Simulation summary

ordered Ge1.5Si1.5N4 in Imm2, #44 was studied in r²SCAN, where its unit cell dimension a equals 5.626 Å, its unit-cell parameter b equals 5.650 Å and its cell length c equals 7.978 Å.